Computed values

With WC, we obtain for Hf4Zr2VSb2 (Amm2) (remark: doubtful: it includes the strain energy of another functional's geometry) an E_mix (ref. Zr6VSb2 and Hf6VSb2, both P-62m) of 23.22 meV atom⁻¹.